Calculated properties

formula & space group & case & functional & remark & result & measured \\
\hline
Cd2Zn2Se3Te & C2 & - & vdW-DF-C09 & - & hole eff. mass (directional harmonic avg.) 0.188 m_0 & - \\
B2Al5P7 & R3m & - & PET-OMAD-S (machine-learned potential) & without LO-TO splitting & highest Γ-point phonon frequency 701 cm-1 & - \\
NiCo5Pd4 & P-6m2 & - & MACE-MPA-0 (machine-learned potential) & - & ΔH_f 0.08 eV per atom & - \\
RaSnCl6 & R-3 & - & GGA-PBEsol & - & hole eff. mass (directional harmonic avg.) 1.801 m_0; Voigt–Reuss–Hill shear modulus 11.60 GPa; VRH Young's modulus 29.66 GPa; second-order elastic constant C11 28.55 GPa; second-order elastic constant C12 12.36 GPa & - \\
Lu3ScO6 & R-3 & - & SevenNet-0 (machine-learned potential) & without LO-TO splitting & highest Γ-point phonon frequency 629 cm-1 & - \\
HfPdP & P-62m & on the lattice of HfPdAs & DFT-LDA & - & electronic density of states near the Fermi level (within about 0.2 eV) 0.565 states/eV per atom & - \\
Ga5CuRu4 & P4/mmm & - & AM05 & - & calculated E_g 0.00 eV & - \\
ordered Zr0.5Ti0.5N & C2/m & ε_[100] = -3%, uniaxial & PET-OMat-S (machine-learned potential) & - & strain energy 9.687 meV atom⁻¹; uniaxial normal stress (compression negative) -9.399 GPa & - \\
B4SbAsP2 & Pm & sheared by +4.5% between the [010] and [001] axes & HSE & - & calculated minimum direct band gap 1.242 eV; hole eff. mass (directional harmonic avg.) 0.315 m_0; strain energy 9.641 meV atom⁻¹; shear stress component 5.091 GPa & - \\
ordered CdSe0.2Te0.8 & I-4 & sheared by +2.25% between the [110] and [001] axes & GGA-PBEsol & - & hole eff. mass (directional harmonic avg.) 0.150 m_0; strain energy 1.060 meV atom⁻¹; shear stress component 0.454 GPa & - \\
2H-silver aluminate & - & (11-20)-plane biaxial strain: +1.2% & DD-r²SCANH & - & calculated E_g 3.11 eV & unstrained AgAlO2 (β, cristobalite type): band gap 2.83 eV \\
B3N2As & R32 & - & GFN1-xTB (tight binding) & doubtful: it relaxed to a cell whose proportions differ from the given one's by over 8% & Voigt–Reuss–Hill shear modulus 40.49 GPa; VRH Young's modulus 102.9 GPa; second-order elastic constant C11 349.6 GPa; second-order elastic constant C12 70.41 GPa; second-order elastic constant C13 16.88 GPa & - \\
SnPtSSe3 & Pm & - & MACE-MPA-0+D3(BJ) (machine-learned potential) & - & bulk modulus K 43 GPa & - \\
Mg2ZrAu & I4/mmm & - & r²SCAN+rVV10 & doubtful: it includes the strain energy of another functional's geometry & ΔH_f -0.32 eV per atom & - \\
C2H6Hg2O6Se2 & C2/c & at 6 GPa & DD-RSH-CAM & - & calculated E_g 4.29 eV & - \\
MoNaRbF6 & P312 & - & DFT-LDA & - & ΔH_f -2.89 eV per atom & - \\